[DFT (PBE)] ZrSi2O6 (space group C2), lattice parameters set to GeSi2O6 values: nearest-neighbor distance averaged over all atoms = 1.662 Å, average of the 4 shortest interatomic distances from the Zr site = 1.956 Å